First-principles data

HSE06 on r2SCAN geometries run on glassy InGaZnO₄, O atom (bonded to 1 In, 1 Ga and 1 Zn; 3.15 Å from the defect) at an O vacancy (charge +2; the missing O was bonded to 2 Ga and 1 Zn; nearest metals Ga at 2.3 Å, Zn at 2.4 Å, Ga at 2.4 Å, Ga at 3.1 Å and In at 3.5 Å) (remark: such values missed their lab check; a learned potential made the glass) finished: ¹⁷O quadrupolar coupling constant C_Q = 4.59 MHz